Computed values

- monoclinic wolframite ScNbO4, under biaxial strain of +2% in the (001) plane: rSCAN volume 12.1 Å³ per atom
- β-Na3PS4, uniaxial [111] strain of +4.5%: PBE mean electronic relative permittivity 4.274, long-wavelength refractive index (mean over directions) 2.067, birefringence (extraordinary less ordinary index) -0.017
- In3GaTe2Se2 in P3m1, +0.8% uniaxial strain along [11-20]: PBE+D3(BJ) volume 31.2 Å³ per atom
- CdHgSe2 in P4/mmm, started as P4/mmm: LAK calculated band gap 0.00 eV